Within DFT-PBE, monoclinic Y2CdZrO6 in P21/c is found to have a shear modulus (Hill average) of 46.18 GPa and a Young's modulus (Hill average) of 119.9 GPa.